otherwise clean Si(001)-2×1 under +3.0% in-plane strain, reaction PH2* → PH* + H* (decomposition of an adsorbed fragment; the group's H moves to a surface Si atom that is two bonds from its site, and its P atom bonds to a surface Si atom that is two bonds from its site) at the two atoms of one dimer (Si-PH2 and Si-H), 2.51 nm² cell
functional: RPBE//r²SCAN+rVV10
remark: not checked against measurements; a bare dimer is flat rather than buckled in some state; a structure isn't fully relaxed; its electronic state is in doubt; on this stretched face a flat dimer may be lower
net energy change on reaction, ΔE: -0.06 eV

clean Ru(0001) surface, reaction MoCl5 → MoCl4* + Cl* at a full inhibitor layer of trimethoxy(propyl)silane (bound by Si(nPr)(OMe)3 → SiC6H15O3* + ½ H2; 1.9 per nm²), 1.57 nm² cell
functional: optB88-vdW//r²SCAN+rVV10
remark: not checked against measurements; the inhibitors move aside, over an unknown barrier
adsorbed-product state energy with respect to the isolated reactants: -3.71 eV

reaction RhCp(CO)* → Rh(CO)* + (Cp)* on Rh(111)
functional: RPBE//rev-vdW-DF2
remark: this method puts whole depositions too far uphill
energy of reaction with all species adsorbed separately: -0.21 eV

reaction C6H6* → cyclo[CCHCHCHCHCH]* + H* on Al-terminated Al3Ti(110)
functional: rev-vdW-DF2
remark: not checked against measurements
energy of reaction with all species adsorbed separately: 0.46 eV

*CCCH<sub>2</sub>CH(O)O → *CCCHCH(O)O + *H over W(110)
functional: optB88-vdW//rev-vdW-DF2
remark: not checked against measurements
energy of reaction with all species adsorbed separately: 0.25 eV

reaction Ni(dmap)* + H* → Ni* + Hdmap* on Ni(111), Hdmap: 1-dimethylamino-2-propanol, dmap: 1-dimethylamino-2-propoxide
functional: optB88-vdW//rev-vdW-DF2
remark: this method puts whole depositions too far uphill
energy of reaction with all species adsorbed separately: 1.12 eV

amorphous Si3N4 with 4.3 NH2 and 4.3 NH per nm², reaction N-H* + Ru(EtCp)2 → N-Ru(EtCp)* + EtCpH (Ru(EtCp)2 = bis(ethylcyclopentadienyl)ruthenium) at a full inhibitor layer of butylamine (bound by BuNH2 → C4H11N*; 1.7 per nm²), less one molecule per cell,, 1.16 nm² cell
functional: rev-vdW-DF2//r²SCAN+rVV10
remark: not checked against measurements; its edge-sharing tetrahedra may be unusually reactive; one patch of a glass that a learned potential made; the slab has a lower form
adsorbed-product state energy with respect to the isolated reactants: 1.41 eV

clean Mo(110) surface, reaction Mo(MeCp)(CO)2(NO) → O* + C8H7MoNO2* (Mo(MeCp)(CO)2(NO) = dicarbonyl(methylcyclopentadienyl)(nitrosyl)molybdenum) at a full inhibitor layer of (dimethylamino)trimethylsilane (bound by SiMe3(NMe2) → SiC5H14N* + ½ H2; 2.0 per nm²), 1.54 nm² cell
functional: rev-vdW-DF2//r²SCAN+rVV10
remark: not checked against measurements; the inhibitors move aside, over an unknown barrier
adsorbed-product state energy with respect to the isolated reactants: -6.36 eV

dissociation step *CH<sub>2</sub>C(O)CHN(CH<sub>2</sub>)CH<sub>2</sub>O → *CH<sub>2</sub>NCHC(CH<sub>2</sub>)O + *HCHO on the (111) facet of Cu
functional: RPBE//rev-vdW-DF2
remark: not checked against measurements
energy of reaction with all species adsorbed separately: 0.62 eV

α-cristobalite SiO<sub>2</sub>(101) surface with 4.9 single silanols/nm², etch step (*O)3SnF + HF(g) → (*O)2SnF2···*OH (HF adding across the Sn-O back bond; Sn in place of the reacting Si atom), 1.63 nm² cell
functional: r²SCAN+rVV10
remark: not checked against measurements
ΔE (separated reactants → product): -0.91 eV

unmodified (-111) face of monoclinic-phase HfO<sub>2</sub>, etch step SF6(g) → 3 F (each on 1 Hf) + SF3 (near the surface, with no covalent bond to it), where the SF3 is held as a cation (SF6 breaking its S-F bond), 1.31 nm² cell
functional: rev-vdW-DF2//r²SCAN+rVV10
remark: not checked against measurements; its electronic state is in doubt; the path was followed in a higher electronic state
ΔE<sub>rxn</sub> (separated reactants → product): -0.69 eV

CH<sub>3</sub>C(O)CHC(CH<sub>2</sub>)O(ads) → CH<sub>3</sub>C(O)CHCCH<sub>2</sub>(ads) + O(ads) on Al<sub>3</sub>Sc(111) with mixed Al/Sc termination
functional: rev-vdW-DF2
remark: not checked against measurements
energy of reaction with all species adsorbed separately: -1.44 eV

TiO<sub>2</sub> (amorphous), reaction Ti-O + HF → Ti-F + H-O of one molecule with one Ti-O bond, at one 1.95 Å bond picked as typical, with the attacked Ti bonded to 6 O, and the leaving O to 3 Ti at angles of 107° and 135° to the bond
functional: rev-vdW-DF2 on r²SCAN+rVV10 geometries
remark: the same calculation in r2SCAN+rVV10 missed its lab check on reaction energies; a learned potential made the glass; other bonds change too; the search is unsure in glasses with a metal; the molecule splits at another bond first; the attacked bond doesn't fully break
ΔE<sub>rxn</sub> (vs. free molecule + empty glass, negative = favourable): 0.28 eV

a-Ta<sub>2</sub>O<sub>5</sub> with a surface OH coverage of 4.7 per nm², reaction OH* + BuSH → SBu* + H2O (BuSH = butanethiol), 1.27 nm² cell
functional: HSE06-D3(BJ)//r²SCAN+rVV10
remark: not checked against measurements; one patch of a glass that a learned potential made; the slab has a lower form
adsorbed-product state energy with respect to the isolated reactants: -0.96 eV
reaction energy including product desorption, relative to the separated reactants: -0.28 eV
product desorption energy: 0.69 eV

hydroxylated (0001) face of α-phase Al<sub>2</sub>O<sub>3</sub> carrying 15.3 × 10¹⁴ bridging OH/cm², etch step *Al + *OH + HF(g) + NH3(g) → *Al-F + H2O(g) + NH3(g) (HF turning OH into H2O, with NH3 as the proton's relay), 1.37 nm² cell
functional: HSE06-D3(BJ)//r²SCAN+rVV10
remark: not checked against measurements; a surface atom is also pulled from its site
reaction energy at infinite separation of both reactants and products: 1.72 eV
E(adsorbed products) − E(separated reactants): 0.15 eV

amorphous hydrogenated silicon carbide (a-SiC:H) containing 42 at.% hydrogen (Si<sub>40</sub>C<sub>44</sub>H<sub>60</sub> model), reaction Si-H + HCl → Si-Cl + H2 of one molecule with one Si-H bond, at one 1.49 Å bond picked for a low transition state, with the attacked Si bonded to 1 H and 3 C, and the leaving H to 1 Si
functional: PBE0-D3(BJ) on r²SCAN+rVV10 geometries
remark: the same calculation in r2SCAN+rVV10 missed its lab check on reaction energies; the glass is a bond-switching model
ΔE<sub>rxn</sub> (vs. free molecule + empty glass, by-product removed to the gas phase, negative = favourable): -0.84 eV

reaction MoCp2(NH)* + H* → MoCp(NH)* + CpH* on Mo/N-terminated β-Mo2N(001)
functional: r²SCAN+rVV10//rev-vdW-DF2
remark: this method puts whole depositions too far uphill; the program warned about an electronic state
energy of reaction with all species adsorbed separately: -1.16 eV

bare TiN(100) surface, reaction SiMe3(NMe2) → SiMe3* + NMe2* (dissociative adsorption), 1.16 nm² cell
functional: r²SCAN+rVV10
remark: not checked against measurements
reaction energy ΔE, separated reactants → product: -0.57 eV
energy change from the separated reactants to the product, at the best site located: -0.93 eV

the reaction AlH2(CH3)* → AlH(CH3)* + H* on Al/Ir-terminated IrAl(110)
functional: r²SCAN+rVV10//rev-vdW-DF2
remark: this method puts whole depositions too far uphill; a bond is so stretched that an adsorbate may be little more than its pieces
energy of reaction with all species adsorbed separately: -0.18 eV

the reaction Mo(N(CH3)2)* + H* → Mo* + HN(CH3)2* on Si-terminated Mo5Si3(110)
functional: optB88-vdW//rev-vdW-DF2
remark: this method puts whole depositions too far uphill
energy of reaction with all species adsorbed separately: 1.15 eV

reaction ZrCpCl* → ZrCl* + (Cp)* on Si-terminated ZrSi2(021) (axes c < a < b)
functional: RPBE//rev-vdW-DF2
remark: this method puts whole depositions too far uphill
energy of reaction with all species adsorbed separately: 1.04 eV

reaction TiCpCl2* → TiCl2* + (Cp)* on Si-terminated C54-TiSi2(111)
functional: rev-vdW-DF2
remark: this method puts whole depositions too far uphill; the surface itself rearranges
energy of reaction with all species adsorbed separately: 0.46 eV

amorphous SiO<sub>2</sub> containing one OH for every six silicon atoms (simulated as Si<sub>36</sub>O<sub>75</sub>H<sub>6</sub>), reaction Si-OH + HCl → Si-Cl + H2O of one molecule with one Si-OH bond, at one 1.62 Å bond picked as typical, with the attacked Si bonded to 4 O, and the leaving O to 1 H and 1 Si at an angle of 114° to the bond
functional: rev-vdW-DF2 on r²SCAN+rVV10 geometries
remark: the same calculation in r2SCAN+rVV10 missed its lab check on reaction energies; the glass is a bond-switching model
ΔE<sub>rxn</sub> (vs. free molecule + empty glass, by-product removed to the gas phase, negative = favourable): 0.30 eV

stepped 4H-SiC(0001) surface with bilayer steps, H-terminated except at the reaction site, reaction CH3* + H* → CH4(g) (recombinative desorption) at two neighbouring atoms of a step's edge (C-CH3 and C-H), 2.62 nm² cell
functional: RPBE//r²SCAN+rVV10
remark: not checked against measurements; its electronic state is in doubt
reaction energy, final state = products on the surface before desorption: 2.46 eV
E<sub>des</sub> of the gaseous product: -0.08 eV

*CoI<sub>2</sub> → *CoI + *I over Co(0001)
functional: RPBE//rev-vdW-DF2
remark: this method puts whole depositions too far uphill
energy of reaction with all species adsorbed separately: 0.02 eV

hydrogenated amorphous silicon carbon nitride (SiCN:H) with 39 at.% H (model composition Si<sub>36</sub>N<sub>22</sub>C<sub>28</sub>H<sub>54</sub>), reaction Si-H + NH3 → Si-NH2 + H2 of one molecule with one Si-H bond, lowest found in a search over such bonds
functional: PBE0-D3(BJ) on r²SCAN+rVV10 geometries
remark: the same calculation in r2SCAN+rVV10 missed its lab check on reaction energies; the glass is a bond-switching model
ΔE<sub>rxn</sub> (vs. free molecule + empty glass, by-product removed to the gas phase, negative = favourable): -0.62 eV

amorphous Si<sub>2</sub>N<sub>2</sub>O functionalized with NH<sub>2</sub> at 1.7/nm², OH at 3.4/nm² and NH at 3.4/nm², reaction N-H* + SiH3Me → N-SiH2Me* + H2 (SiH3Me = methylsilane), 1.18 nm² cell
functional: optB88-vdW//r²SCAN+rVV10
remark: not checked against measurements; its edge-sharing tetrahedra may be unusually reactive; one patch of a glass that a learned potential made; the slab has a lower form
adsorbed-product state energy with respect to the isolated reactants: -0.65 eV
reaction energy including product desorption, relative to the separated reactants: -0.62 eV
product desorption energy: 0.04 eV

the reaction C2H6* → 2 CH3* on Ru/Si-terminated CsCl-type RuSi(110)
functional: rev-vdW-DF2
remark: not checked against measurements
energy of reaction with all species adsorbed separately: 0.78 eV

surface decomposition of SiClF<sub>3</sub>* to SiF<sub>3</sub>* + Cl* on the Si termination of CoSi<sub>2</sub>(111)
functional: optB88-vdW//rev-vdW-DF2
remark: not checked against measurements
energy of reaction with all species adsorbed separately: -0.66 eV

the reaction NH2N* → NH2* + N* on N-terminated ε-TaN(10-11)
functional: rev-vdW-DF2
remark: not checked against measurements
energy of reaction with all species adsorbed separately: -2.18 eV

the reaction SiCl2CH3* → CH3* + SiCl2* on Si-terminated tetragonal MoSi2(112)
functional: optB88-vdW//rev-vdW-DF2
remark: not checked against measurements
energy of reaction with all species adsorbed separately: -0.06 eV

AlFI<sub>2</sub>* -> AlFI* + I* on γ-TiAl(110) with Al termination
functional: rev-vdW-DF2
remark: this method puts whole depositions too far uphill
energy of reaction with all species adsorbed separately: 0.15 eV